Computed values

* Tl3Mg2F7 (space group I4/mmm): r²SCAN net magnetic moment 0.00 μB per atom